DFT results

Ag2NiO3 (P-3m1)
functional: r²SCAN+U
real permittivity ε′ at 633 nm: -4.6
absorptive part ε2 of the complex permittivity for 633 nm light: 2.1

SnAgSr₂ (No. 123)
functional: r2SCAN
volume-normalised absorption cross-section of a small spherical particle in water over 400–700 nm: 31 μm²/μm³
volume-normalised absorption cross-section of a small spherical particle in water over 700–1350 nm: 5.4 μm²/μm³

CdHg₃S₄ (No. 121)
functional: r²SCAN+rVV10 shifted to the HSE06 gap
ordinary refractive index at 589 nm: 2.74
c-axis refractive index at 589 nm: 2.73

Sc₃ON₂ (No. 71)
functional: r2SCAN
elastic modulus c11: 418 GPa
elastic modulus c12: 99.4 GPa
elastic modulus c13: 103 GPa
elastic modulus c22: 428 GPa
elastic modulus c23: 98.2 GPa
elastic modulus c33: 409 GPa